Calculated properties

| Compound | Case | Functional | Shortest N-Rh distance (adsorbate N, surface Rh) [angstrom] | Longest N–H bond in the adsorbed species [angstrom] | Internal N-N bond length of the adsorbate [angstrom] |
|---|---|---|---|---|---|
| N2H4 adsorbed on the Rh(111) surface with 1.9 preadsorbed EtCp ligands per nm² | surface cell area 1.57 nm² | rev-vdW-DF2 | 2.11 | 1.04 | 1.46 |